Calculated properties

According to r²SCAN, CaNbN2 [No. 166] has an electrons per atom (filled shells, Nb 4d) of 3.2, a band centre from the Fermi level (filled shells, Nb 4d) of -4.42 eV, an electrons per atom (filled shells, N 2p) of 4.3 and a band centre from the Fermi level (filled shells, N 2p) of -4.35 eV.